r2SCAN+rVV10 run on Rb6OSI2 (Fm-3m) finished: effective mass of electrons = 0.36 m_e
r2SCAN+rVV10 run on Hg₂CdF₈ (#2) finished: effective mass of electrons = 3.90 m_e